Calculated properties

Formula	Space group	System	Method	Remark	Result
bare W(110) slab	-	reaction HfCp(NMe2)3 → C11H22HfN3* + H* (by C-H scission; HfCp(NMe2)3 = (cyclopentadienyl)tris(dimethylamido)hafnium) at a full inhibitor layer of trimethylamine (bound by NMe3 → C3H8N* + ½ H2; 3.4 per nm²), less one molecule per cell,, 1.48 nm² cell	optB88-vdW//r²SCAN+rVV10	not checked against measurements	transition-state level, with the zero of energy at the separated reactants -0.14 eV; surface reaction barrier starting from the adsorbed state 1.08 eV; inhibitor-induced shift in transition-state energy (inhibited minus uninhibited surface, each at its best site) 2.38 eV; energy of the adsorbed products relative to the separated reactants -0.80 eV
N-adatom-covered TiSi(210) (Si-terminated, axes b < c < a)	-	0.97 nm² cell	r²SCAN+rVV10//rev-vdW-DF2	not checked against measurements; the surface itself rearranges; may be too high, as it was run without spin	adlayer formation energy per adsorbate at 10.3/nm², with gas-phase N2 as the reference state -1.13 eV
zincblende AlAs	-	C_Al defect, charge +1	r2SCAN	-	C off-site displacement Δr 0.00 Å
HfBr4 adsorbed on amorphous Si2N2O with 1.7 NH2, 3.4 OH and 3.4 NH per nm²	-	coverage 0.85 per nm², intact	r²SCAN+rVV10	not checked against measurements; one small patch, and a learned potential made the glass; the surface is metastable, as it has a lower form	E_ads (negative for stable adsorption) -1.73 eV
two-layer PtS2 with antiparallel alignment and atomic planes ordered AbC AcB from bottom to top	-	under a vertical pressure of 1 GPa, sites lettered from the bottom, anions in capitals	HSE06 on r²SCAN+rVV10 geometries	not checked against measurements	calculated band gap 1.84 eV
Ru(CH2C(CH)CH2)(CO)3 adsorbed on Ru(0001) precovered with 12.6 O per nm²	-	1.59 nm² cell	rev-vdW-DF2	this method missed its lab check on clean surfaces; a ligand is bound by another atom than usual	change in adsorption energy relative to the clean surface (positive = weaker binding) 4.30 eV
β-Si3N4(0001) with 6.0 NH2 and 6.0 NH per nm²	-	N atom (in C4H12NSi; bonded to 2 C and Si; accepting an H bond from N) of the adsorbed product of the step N-H* + SiMe2(NMe2)2 → N-SiMe2(NMe2)* + HNMe2, coverage 0.67 per nm²	PBEsol ΔSCF on r²SCAN+rVV10 geometries	its lab check passed, but had no case like this; the product may have lower forms	N 1s binding energy (referenced to the vacuum level of the adsorbate-free surface, calibrated to one measured line) 402.81 eV; binding energy offset of the nitrogen 1s photoemission peak from the substrate's own peak 2.26 eV
Ni2Al3	P-3m1	Mg on Al's site, the 1a Al site	PBEsol	not checked against measurements	relative formation energy of Mg (most stable site = 0) under extreme Ni-rich conditions, at which a native defect forms at no energy cost 0.10 eV; relative formation energy of Mg (most stable site = 0) under extreme Al-rich conditions, at which a native defect forms at no energy cost 0.50 eV; formation energy relative to the most stable Mg site, at the midpoint of the chemical potential range 0.19 eV
[Sb(OH)2(H2O)2]+ in aqueous media	-	seesaw, singlet	B3LYP-D4/C-PCM with no outer waters	-	highest harmonic vibrational frequency 3794 1/cm
gas-phase dissociation MoEtCl → MoCl + C2H5	-	-	r²SCAN-D4//ωB97X-D3(BJ)	not checked against measurements	BDE(0 K) 2.37 eV
monoclinic ZrO2(-111), hydroxylated (4.5 bridging OH per nm²)	-	reaction O-H* + Hf(NMe2)4 → O-Hf(NMe2)3* + HNMe2 (Hf(NMe2)4 = tetrakis(dimethylamido)hafnium) at a full inhibitor layer of bis(dimethylamino)dimethylsilane (bound by SiMe2(NMe2)2 + H* → SiC4H12N* + C2H7N; 2.3 per nm²), 1.33 nm² cell, gas at 10 Pa	transition-state theory on HSE06-D3(BJ)//r²SCAN+rVV10	not checked against measurements; from a constrained structure, not a true saddle; the reference layer relaxed to a lower form; with estimated vibrations	log k (base 10, k in s⁻¹) for the surface reaction from the adsorbed state at 250 °C -44.2
a-In–Ga–Zn–O with cation ratio In:Ga:Zn = 2:1:1	-	O atom (bonded to 2 In, 1 Ga and 1 Zn; 3.32 Å from the defect) at an O vacancy holding one H (charge +1; as H on metal; the missing O was bonded to 1 In and 2 Ga; nearest metals Ga at 1.8 Å, In at 2.0 Å, Ga at 2.7 Å, Zn at 3.2 Å and In at 3.3 Å)	r2SCAN	such values missed their lab check; a learned potential made the glass	C_Q(¹⁷O) -2.63 MHz; quadrupole asymmetry parameter η 0.28
diamond cubic Si	Fd-3m	O_i-Zn_Si pair, charge -1, spin 1/2, about Cs symmetry, nucleus: Zn with 4 Si at 2.34 to 2.48 Å, part of the defect, 2.48 Å from the atom with the most spin	DD-PBE0 on HSE06 geometries	-	⁶⁷Zn quadrupolar coupling constant C_Q 41.0 MHz; Voronoi spin population of the atom 0.134 electrons
otherwise H-terminated 4H-SiC(0001) with bilayer steps	-	reaction Br* + H* → HBr(g) (recombinative desorption) at an atom of a step's edge and a top atom bonded to it (C-Br and Si-H), 2.62 nm² cell	r²SCAN+rVV10	a structure isn't fully relaxed; its electronic state is in doubt	ΔE_ZPE of activation -0.10 eV
gas-phase reaction CrO2H2 → CrO2H + H	-	-	ωB97M-V//PBE0-D3(BJ)	not checked against measurements	BDE at 298 K 208.3 kJ mol⁻¹; reaction Gibbs free energy at 298 K and 1 bar 171 kJ mol⁻¹; reaction Gibbs free energy at 500 K and 1 bar 146 kJ mol⁻¹; reaction Gibbs free energy at 700 K and 1 bar 120 kJ mol⁻¹
amorphous-phase InGaZnO4	-	O atom (bonded to 1 In, 1 Ga and 2 Zn; 2.98 Å from the defect) at an O vacancy holding one H (charge +1; as H on metal; the missing O was bonded to 2 Ga and 1 Zn; nearest metals Ga at 1.8 Å, Zn at 2.0 Å, Ga at 2.8 Å, In at 2.9 Å and In at 3.4 Å)	r2SCAN	not checked against measurements; a learned potential made the glass; includes a lasting rearrangement of the glass; without the cell's charged background, about 0.2 eV higher per unit of positive charge; with the core hole its sign may differ	O 1s binding energy shift in the initial-state approximation, relative to the O mean in the pristine film 0.57 eV; initial-state O 1s core-level shift (CLS) from the same atom's binding energy in the pristine structure 0.12 eV
loss of F from Al(N(CH3)2)F* forming Al(N(CH3)2)* and F* over Al3Ta(110) (Al-terminated)	-	-	RPBE//rev-vdW-DF2	this method puts whole depositions too far uphill	reaction energy for separately adsorbed reactants and products 0.83 eV
amorphous Ta2O5 surface with an OH density of 4.7 nm⁻²	-	reaction C4H9S* + H2 → BuSH + H* at a full inhibitor layer of butanethiol (bound by BuSH + OH* → C4H9S* + H2O; 3.1 per nm²), 1.27 nm² cell	ωB97M-V//r²SCAN+rVV10	r2SCAN+rVV10 missed its lab check on layers' densities and losses; one patch of a glass that a learned potential made; the slab has a lower form	surface reaction barrier starting from the adsorbed state 1.34 eV; transition-state level, with the zero of energy at the separated reactants 1.24 eV; energy of the adsorbed products relative to the separated reactants 0.56 eV; reaction energy including product desorption, relative to the separated reactants 1.46 eV; product desorption energy 0.90 eV
Mo in place of one Ir atom 3.5 Å below the Si-terminated IrSi(011) surface	-	axes b < a < c	rev-vdW-DF2	-	height of Mo relative to the top atomic plane of the clean surface -3.35 Å; displacement Δr of Mo from its nominal lattice site 0.18 Å; Mo–Si NN distance 2.51 Å; Mo–Ir NN distance 2.71 Å; q_Bader(Mo) 0.51 e; greatest distance moved by a host atom 0.21 Å
decomposition of adsorbed Mo(NH2)(HI) to adsorbed Mo(NH2) and HI over the Mo/N-terminated (001) surface of β-Mo2N	-	-	harmonic transition-state theory on RPBE//rev-vdW-DF2	-	log10 k_fwd (s⁻¹) at 200 °C 7.7; log10 k_fwd (s⁻¹) at 300 °C 8.6; log10 k_fwd (s⁻¹) at 400 °C 9.2; log10 of the reverse rate constant in s⁻¹ at 300 °C, per site at unit coverages 12.3
clean GaAs(001)-β2(2×4)	-	reaction H2(g) → H* + H* (dissociative adsorption) at the two atoms of one dimer (bare As and bare As), the dimer is a top one, 2.55 nm² cell	transition-state theory on RPBE//r²SCAN+rVV10	r2SCAN+rVV10 missed its lab check on barriers	log10 r (r in s⁻¹ per free site), from the gas phase at 1 Torr and 400 °C -14.0; log10 r (r in s⁻¹ per free site), from the gas phase at 1 Torr and 550 °C -10.6; log10 r (r in s⁻¹ per free site), from the gas phase at 1 Torr and 700 °C -8.3
intermediate in the aqueous cleavage of the Si-O bond of Si(OH)3-OSi(OH)3 (a cluster model of SiO2) by acid hydrolysis with H3O⁺	-	3 further explicit waters, etchant at 1 mol/L, associative path; at this point: adduct	B3LYP-D4/C-PCM	-	interatomic distance r(Si-O) for the bond to the departing group 1.910 Å
an isolated pair of neutral N and I atoms	-	lowest electronic state found, relative to the separate atoms	scalar-relativistic CCSD(T)	not checked against measurements	interaction energy ΔE_int at 1.3 Å 13.94 eV; interaction energy ΔE_int at 1.4 Å 7.090 eV; interaction energy ΔE_int at 1.5 Å 2.965 eV; interaction energy ΔE_int at 1.6 Å 0.558 eV; interaction energy ΔE_int at 1.8 Å -1.466 eV; interaction energy ΔE_int at 2 Å -1.781 eV
hydroxylated α-Al2O3(1-102), with 4.1 terminal OH and 4.1 bridging OH per nm²	-	etch step *Al + *OH + HBr(g) → *Al-Br + H2O(g) (HBr turning OH into H2O), 1.22 nm² cell	r²SCAN+rVV10	-	bond distance of the new Al–Br bond in the final state 2.45 Å
lone molybdenum adatom at a close-packed step on Mo(110) whose edge has tin in every second site	-	-	transition-state theory on r²SCAN+rVV10	this method missed its lab check on barriers; the adatom is metastable, as it's lower once it enters or rearranges the surface; the slab's magnetism may be an artefact; the added element's arrangement is assumed; the prefactor is assumed, and may be tenfold off	step-down rate per path via exchange with a step-edge atom at 25 °C 2.5 s⁻¹; step-down rate per path via exchange with a step-edge atom at 100 °C 620 s⁻¹; step-down rate per path via exchange with a step-edge atom at 250 °C 330000 s⁻¹; step-down rate per path via exchange with a step-edge atom at 400 °C 1.1e+07 s⁻¹
zincblende SiGe	F-43m	Nb_Si defect, an ordered alloy, net spin 1 μB at charge 0 and 2 μB at charge -1	HISS	this method missed its lab check	(0/1-) level relative to the valence band maximum 0.60 eV; (0/1-) level's depth below the conduction band minimum 0.75 eV
bare Si(001)-2×1 surface	-	reaction SiH3CH3(g) → SiH2CH3* + H* (dissociative adsorption; SiH2CH3 goes to the As atom and H to the Si atom) at the two atoms of one dimer (bare Si and bare As), 2.36 nm² cell	rev-vdW-DF2//r²SCAN+rVV10	not checked against measurements	ΔE_ads before reaction (negative if bound) -0.48 eV; reaction energy relative to the separated reactants -1.29 eV
isolated neutral Be–Tc atom pair	-	lowest electronic state found	scalar-relativistic r²SCAN	-	HOMO energy at 0.1 Å -4.55 eV; HOMO energy at 0.125 Å -4.66 eV; HOMO energy at 0.15 Å -4.75 eV; HOMO energy at 0.2 Å -4.86 eV; HOMO energy at 0.25 Å -4.92 eV; HOMO energy at 0.3 Å -3.96 eV
α-quartz SiO2	P3_221	Li_i-C_Si pair, charge 0, C1 symmetry	PBEsol at r²SCAN's lattice	-	mean separation of the defect's carbon atom from 2 neighbouring oxygen atoms 1.346 Å
adlayer of atomic Br on Al-terminated γ-TiAl(110)	-	1.37 nm² cell	rev-vdW-DF2	not checked against measurements; the surface itself rearranges; at best metastable in rev-vdW-DF2; may be far too high, as forms that rebuild the surface were set aside	adlayer formation energy per adsorbate at 9.5/nm², with gas-phase Br2 as the reference state -1.81 eV
Al7 N8 Sc1	Cm	Mo_Sc defect, an ordered alloy	r2SCAN	the spin is unsure	Mo site-projected magnetic moment inside the PAW augmentation sphere, defect charge +1 1.59 μB; Mo site-projected magnetic moment inside the PAW augmentation sphere, defect charge -2 3.07 μB
deprotonation of [Ni(OH)(H2O)5]²⁺ in water to give [Ni(OH)2(H2O)4]⁺ and H⁺	-	-	ωB97M-V/SMD//B3LYP-D4 with 12 explicit outer waters	this method missed its lab check; the method's mean absolute error on like measurements is 1.6 log units; a ligand is largely a radical, so the oxidation state is only formal	acid dissociation constant (pKa) at 25 °C 4.5; standard Gibbs free energy change for the reaction at 25 °C 25.5 kJ mol⁻¹